We ran DFT (r2SCAN) on Y2GeO5 in C2/m and found that its net moment is 0.00 μB/atom. When Fe5O7 in F-43m is calculated with r2SCAN+U, the net moment is 1.17 μB/atom. We ran DFT (r2SCAN) on Ag2HPO4 in Pmn2_1 and found that its net moment is 0.00 μB/atom. We ran DFT (r2SCAN) on AlSi2C2N in P63mc and found that its net moment is 0.00 μB/atom. When Na3AgAu2Se3 in C2/m is calculated with r2SCANh, the net moment is 0.00 μB/atom. When LuSc3Se4 in Pm-3m is calculated with r2SCANh, the net moment is 0.00 μB/atom. We ran DFT (r2SCAN) on Zn2SiAs3 in Imm2 and found that its net moment is 0.00 μB/atom. When Cu2Si2As3P in Cmm2 is calculated with DFT (r2SCAN), the net moment is 0.00 μB/atom. When Ti7Al in P-6m2 is calculated with DFT (r2SCAN), the net moment is 0.00 μB/atom. We ran DFT (r2SCAN) on cubic BaTiO3 in Pm-3m and found that its net moment is 0.00 μB/atom. We ran DFT (r2SCAN) on Sm3AgSiSe3S4 in P6_3 (remark: 4f moments left out) and found that its net moment is 0.00 μB/atom. We ran DFT (r2SCAN) on MgInGaTe2Se2 in C2 and found that its net moment is 0.00 μB/atom. When TiNbS3 in P3m1 is calculated with DFT (r2SCAN) (remark: the magnetic order is undecided), the net moment is 0.00 μB/atom. We ran DFT (r2SCAN) on Tb2BeGe2 in P4/mbm (remark: 4f moments left out) and found that its net moment is 0.00 μB/atom. We ran DFT (r2SCAN) on Sc6O5N in P4/mmm and found that its net moment is 0.00 μB/atom. When MgNiSc3N4 in Cmcm is calculated with DFT (r2SCAN), the net moment is 0.11 μB/atom.